Calculated properties

With DFT (r2SCAN), we obtain for an In atom (bonded to 6 O; to 5 O without the defect; 3.70 Å from the defect) at an O vacancy (charge +2; the missing O was bonded to 4 In and 1 Zn; nearest metals Zn at 2.3 Å, In at 2.4 Å, In at 2.4 Å, In at 2.5 Å and In at 2.8 Å) in amorphous indium-zinc oxide (2:1 In:Zn) (remark: not checked against measurements; a learned potential made the glass; includes a lasting rearrangement of the glass; without the cell's charged background, about 0.2 eV higher per unit of positive charge; with the core hole its sign may differ) an initial-state In 1s binding-energy shift (relative to its element's mean in the defect-free film) of 0.01 eV and an initial-state In 1s binding-energy shift (relative to the same atom without the defect) of -0.08 eV.

With DFT (r2SCAN), we obtain for an In atom (bonded to 5 O; 3.30 Å from the defect) at an O vacancy (charge 0; the missing O was bonded to 4 In; nearest metals In at 1.8 Å, In at 2.0 Å, In at 2.4 Å, In at 2.6 Å and In at 3.3 Å) in amorphous indium-gallium oxide (3:1 In:Ga) (remark: not checked against measurements; a learned potential made the glass; it may ionize in a larger cell; with the core hole its sign may differ) an initial-state In 1s binding-energy shift (relative to its element's mean in the defect-free film) of 0.30 eV and an initial-state In 1s binding-energy shift (relative to the same atom without the defect) of 0.13 eV.